First-principles data

DD-PBE0 on HSE06 geometries predicts that tantalum on the aluminum site in wurtzite AlN [P63mc, hexagonal] (charge +1, spin 1/2, about Cs symmetry, nucleus: Al with 4 N at 1.88 to 1.91 Å, 3.26 Å from the atom with the most spin) has a ²⁷Al quadrupolar coupling constant of 2.07 MHz and a net unpaired spin inside the atomic Voronoi polyhedron of 0.013 electrons. DD-PBE0 on HSE06 geometries gives nitrogen on the oxygen site complexed with calcium on the aluminum site in alpha-Al2O3 (charge +1, spin 1/2, about C1 symmetry, nucleus: Al with 6 O at 1.80 to 2.03 Å, 3.47 Å from the atom with the most spin) (remark: this charge is never the stable one) a ²⁷Al quadrupolar coupling constant of -4.71 MHz and a net unpaired spin inside the atomic Voronoi polyhedron of 0.001 electrons.